Simulation summary

monoclinic U2FeS5 in C2/c was studied in r²SCAN, where its shear modulus equals 39.5 GPa, its Young's modulus (Y) equals 103 GPa, its Poisson ratio equals 0.30, its D<sub>calc</sub> equals 7.03 g/cm3, its bulk modulus equals 84.3 GPa and its universal anisotropy factor A<sub>U</sub> equals 0.45. Within r²SCAN, LaAcPa2O8 in I-4m2 is found to have a conduction-band effective mass of 2.80 m_0. CaPd<sub>4</sub>CuSn<sub>2</sub> in R-3m was studied in r²SCAN, where its real part of the relative permittivity at 633 nm equals -4.5 and its imaginary part of the dielectric function at 633 nm equals 11. InSnF4 in P-1 was studied in r²SCAN, where its energy separation ΔE to the next valence band equals 0.80 eV. K2Mg5Sn3 in I4/mmm was studied in r²SCAN, where its CIE 1976 lightness equals 80, its a* (CIELAB colour) equals -3, its CIELAB b* equals 0.00 and its C* (CIELAB color) equals 3. Er<sub>2</sub>CoSi<sub>2</sub> in C2/m was studied in r²SCAN, where its elastic stiffness C11 equals 191 GPa, its elastic stiffness C12 equals 73.1 GPa, its elastic stiffness C13 equals 52.1 GPa, its elastic stiffness C22 equals 209 GPa, its elastic stiffness C23 equals 51.1 GPa and its elastic stiffness C33 equals 212 GPa. Ta<sub>6</sub>Mo<sub>2</sub>Os in C2/m was studied in r²SCAN, where its interband ε<sub>2</sub> at 0.5 eV equals 62, its interband ε<sub>2</sub> at 0.75 eV equals 32, its interband ε<sub>2</sub> at 1 eV equals 23, its interband ε<sub>2</sub> at 1.25 eV equals 24, its interband ε<sub>2</sub> at 1.5 eV equals 33 and its interband ε<sub>2</sub> at 2 eV equals 27. Sc3RuZn8 in R3m was studied in r²SCAN, where its maximum ρλ over the transport axes equals 35.5 ×10⁻¹⁶ Ω m². Within r²SCAN, Ca2Ag2Al in C2/m is found to have an intensity reflection coefficient at 450 nm of 67 %, an intensity reflection coefficient at 550 nm of 68 %, an intensity reflection coefficient at 633 nm of 70 % and an intensity reflection coefficient at 650 nm of 70 %. Within r²SCAN, TbNiAl<sub>2</sub> in Cmcm is found to have a principal component of the electric field gradient at the nickel site of 2.99 ×10²¹ V/m², an electric field gradient asymmetry η at the nickel nucleus of 0.18, a size of the Ni NMR quadrupolar coupling C<sub>Q</sub> of 11.7 MHz, a maximum nickel nuclear quadrupole resonance (NQR) frequency of 5.89 MHz, a principal component of the electric field gradient at the aluminum site of 2.21 ×10²¹ V/m² and an electric field gradient asymmetry η at the aluminum nucleus of 0.16. Within r²SCAN+rVV10, Rb6Pd3Br4Cl8 in Amm2 is found to have an electron effective mass m<sub>e</sub>* along the c direction of 0.66 m_0, an electron effective mass m<sub>e</sub>* along the b direction of 0.82 m_0 and an electron effective mass along [100] of 10 m_0. Within r²SCAN, Ca<sub>2</sub>Cu<sub>3</sub>Si in P6<sub>3</sub>/mmc is found to have a volume of 17.0 A^3/atom. YCu<sub>2</sub>InO<sub>4</sub> in P-3m1 was studied in r²SCAN+SOC, where its spin splitting of the valence band equals 0.00 meV, its valence-band linear Rashba/Dresselhaus spin-splitting coefficient equals 0.00 eV Å, its conduction-electron spin splitting equals 0.00 meV and its spin-splitting coefficient α<sub>CB</sub> equals 0.00 eV Å. Pb<sub>3</sub>CdSe<sub>4</sub> in R-3m was studied in r²SCAN+rVV10, where its conduction-band density-of-states effective mass equals 0.73 m_0, its N<sub>c</sub> at 300 K equals 1.6e+19 cm⁻³, its energy of the next conduction band above the lowest one equals 0.97 eV, its effective hole mass equals 0.28 m_0, its m*<sub>DOS</sub>,h equals 0.27 m_0 and its valence-band effective DOS at 300 K equals 3.5e+18 cm⁻³. Within r²SCAN, ZrZnGe in I4/mmm is found to have a zirconium 4d density of states at the Fermi energy per eV per zirconium atom of 0.63, a zinc 3d density of states at the Fermi energy per eV per zinc atom of 0.013, a germanium 4s density of states at the Fermi energy per eV per germanium atom of 0.014 and a germanium 4p density of states at the Fermi energy per eV per germanium atom of 0.29. Within r²SCAN, the Mössbauer signal from 193Ir nuclei in Ta<sub>2</sub>Ni<sub>2</sub>Ir in P4/mbm is found to have an Ir IS vs. Ir metal of 0.38 mm/s. Within r²SCAN, CeAuSi in P-6m2 is found to have a μ<sub>0M</sub> of 0.20 T and a spin polarisation P(E<sub>F</sub>) of 53 %. Within r²SCAN, Mg<sub>3</sub>Rh<sub>2</sub>CuIn<sub>3</sub> in P-62m is found to have a d<sub>NN</sub>(Cu–In) of 2.70 angstrom, a d<sub>NN</sub>(Rh–In) of 2.74 angstrom and a d<sub>NN</sub>(Mg–Rh) of 2.85 angstrom. K<sub>3</sub>NbBr<sub>2</sub>Cl<sub>6</sub> in C2/m was studied in r²SCAN+rVV10, where its 3p-projected electron count per K site in the occupied bands equals 6.0, its centre of gravity of the occupied K 3p states with respect to the top of the valence band equals -12.17 eV, its 4d-projected electron count per Nb site in the occupied bands equals 3.4, its 4p-projected electron count per Br site in the occupied bands equals 5.8, its centre of gravity of the occupied Br 4p states with respect to the top of the valence band equals -0.30 eV and its 3p-projected electron count per Cl site in the occupied bands equals 5.4. Within r²SCAN, Ba<sub>4</sub>Ag<sub>6</sub>F<sub>19</sub> in I23 is found to have a d<sub>NN</sub>(Ag–F) of 2.10 angstrom and a d<sub>NN</sub>(Ba–F) of 2.67 angstrom. Ca<sub>3</sub>LaAs<sub>3</sub> in P2<sub>1</sub>3 was studied in r²SCAN+SOC, where its band gap E<sub>g</sub> including spin-orbit coupling (r2SCAN) equals 1.35 eV. Within r²SCAN, Mg<sub>2</sub>Pd<sub>3</sub>Cu<sub>3</sub> in Pmmm is found to have a volume of 13.9 A^3/atom. AuTl<sub>2</sub> in I4/mcm was studied in r²SCAN, where its bare plasma frequency ω<sub>pl</sub> equals 5.24 eV, its square root of the mean-square Fermi velocity equals 9.00 ×10⁵ m/s, its ρ<sub>0</sub> × λ equals 17.4 ×10⁻¹⁶ Ω m², its lowest free-carrier plasma energy equals 4.56 eV, its highest plasma frequency ω<sub>p</sub> in any direction equals 5.55 eV and its product of resistivity and electron mean free path along the most favourable axis equals 16.0 ×10⁻¹⁶ Ω m². KLiUTe<sub>3</sub> in Cmcm was studied in r²SCAN+rVV10, where its abs(m<sub>spin</sub>) on U (SOC) equals 2.03 Bohr magnetons. Sr<sub>2</sub>Ag<sub>3</sub>In<sub>2</sub> in Cmcm was studied in r²SCAN, where its shortest Ag–Ag bond length equals 2.70 angstrom, its d<sub>NN</sub>(Ag–In) equals 2.86 angstrom and its d<sub>NN</sub>(Sr–Ag) equals 3.27 angstrom. Within r²SCAN, MnPd<sub>7</sub>Bi<sub>2</sub>As<sub>2</sub> in I4/mmm is found to have an abs(m<sub>spin</sub>) on Mn (SOC) of 4.21 Bohr magnetons and a total m<sub>s</sub> (with SOC) of 4.30 μB per formula unit. TmAgP<sub>2</sub>Se<sub>6</sub> in P-31c was studied in r²SCAN+rVV10 shifted to the HSE06 gap (remark: 4f levels left out), where its calculated optical absorption onset relative to E<sub>g</sub> equals 0.16 eV, its threshold energy for direct absorption of 10 per micrometer equals 2.97 eV, its optical absorption coefficient for vertical transitions at a wavelength of 589 nm equals 0.00 per μm and its ideal PCE at 0.5 μm absorber thickness (direct transitions only) equals 9.2 %. SrIrO4 in Pbcm was studied in r²SCAN, where its shear modulus equals 64.8 GPa, its Young's modulus (Y) equals 167 GPa, its Poisson ratio equals 0.29, its D<sub>calc</sub> equals 7.58 g/cm3, its bulk modulus equals 129 GPa and its universal anisotropy factor A<sub>U</sub> equals 1.1. Mg<sub>3</sub>Au<sub>8</sub> in C2/m was studied in r²SCAN, where its interband ε<sub>2</sub> at 0.5 eV equals 82, its interband ε<sub>2</sub> at 0.75 eV equals 52, its interband ε<sub>2</sub> at 1 eV equals 35, its interband ε<sub>2</sub> at 1.25 eV equals 27, its interband ε<sub>2</sub> at 1.5 eV equals 19 and its interband ε<sub>2</sub> at 2 eV equals 8.9. HfRuSn in P-62m was studied in r²SCAN, where its maximum ρλ over the transport axes equals 82.1 ×10⁻¹⁶ Ω m². Within HSE06, C<sub>20</sub>H<sub>28</sub>N<sub>2</sub>O<sub>10</sub> in P-1 is found to have a calculated bandgap energy of 4.46 eV. Within r²SCAN+U+rVV10, Rb2MnBr3Cl in Ama2 is found to have a calculated bandgap energy of 4.17 eV.